First-principles data

Compound	Space group	Case	Method	Theoretical E$_g$ [eV]
PbTaNbO$_6$	#2	P-1 order with 67% unlike pairs	sX-LDA	3.72